Computed values

## TiV$_{2}$O$_{4}$ [C2/m, no. 12]
r²SCAN+rVV10 results
energy of formation: -2.79 eV/atom